According to r2SCAN+rVV10, the band of the scissor of CH2 bonded to C and three Ru (one mode per cell) at the reacting site before the step Et* → CH2=CH2* + H* (earlier: Et is adsorbed alone) on clean Ru(0001) surface (simulation cell of 1.0 nm²) (remark: such values missed their lab check in r2SCAN+rVV10) has a ν̃_harm of 1197 1/cm and a harmonic frequency with H replaced by D of 836 1/cm.